crystal, symmetry, system, method, remark, result
Na2ScBiSe2S2, P2/m, biaxially strained by +0.5% in the (001) plane, r²SCAN, -, harmonic average of the effective mass of holes over crystal directions 0.441 m_e; median energy of optical transitions 4.572 eV; elastic strain energy 0.362 meV per atom; avg. in-plane stress (+ = tension) 0.560 GPa
BaSr3O3, Imm2, biaxially strained by -0.5% in the (001) plane, BEEF-vdW, -, harmonic average of the effective mass of holes over crystal directions 0.567 m_e
AgAuIn2Te4, I-42m, -, TASK, doubtful: the gap is so narrow that the bands may be inverted, harmonic average of the effective mass of holes over crystal directions 0.095 m_e
C20H16Br2, P-1, under an applied pressure of 3 GPa, HSE06+D3, doubtful, harmonic average of the effective mass of holes over crystal directions 2.959 m_e
BeZn5Se2Te4, P3m1, -, GGA-PBEsol, -, harmonic average of the effective mass of holes over crystal directions 0.264 m_e
C4H10N2O2, Pnma, -, PBEsol+D3(BJ), -, harmonic average of the effective mass of holes over crystal directions 3.086 m_e
C7H3F2As, P2_1/m, -, LDA, -, harmonic average of the effective mass of holes over crystal directions 2.875 m_e
C6H4F8N2O6, P-1, under an applied pressure of 1 GPa, r²SCAN+D3(BJ), doubtful, harmonic average of the effective mass of holes over crystal directions 4.431 m_e
LiIn3P2Te2, P-4m2, -, GGA-PBEsol, -, harmonic average of the effective mass of holes over crystal directions 0.225 m_e; G_VRH 16.34 GPa; E_Hill 43.26 GPa; C11 80.84 GPa; C12 17.72 GPa
BaLuAgS3, Cmcm, biaxially strained by +1% in the (001) plane, GGA-PBEsol, -, harmonic average of the effective mass of holes over crystal directions 0.515 m_e
Sn4HfS4Se6, P3m1, on the lattice of Sn4GeS4Se6, rev-vdW-DF2, -, harmonic average of the effective mass of holes over crystal directions 0.760 m_e
WMoAs2Br2, P3m1, -, r²SCAN+D3(BJ), -, harmonic average of the effective mass of holes over crystal directions 4.400 m_e
tetragonal WO3, P4/ncc, -, vdW-DF3-opt1, -, harmonic average of the effective mass of holes over crystal directions 1.810 m_e
Pb2HgSTeSe, Cm, -, optPBE-vdW, -, harmonic average of the effective mass of holes over crystal directions 0.373 m_e
mercury monoxide (HgO), P3_221, "+1.5% biaxial strain parallel to (10-10), zero out-of-plane strain", r²SCAN+D4, doubtful, harmonic average of the effective mass of holes over crystal directions 2.000 m_e
tetradecafluoropentacene (C22F14), P2_1/c, biaxially strained by -1% in the (010) plane, r²SCAN+rVV10, -, harmonic average of the effective mass of holes over crystal directions 1.808 m_e